Calculated properties

At the r2SCAN level, trigonal La$_2$Pd$_3$PtAl$_2$ [P3m1, no. 156] shows a wavelength (dip in reflectance) of 520 nm and a reflectance (dip in reflectance) of 34 %.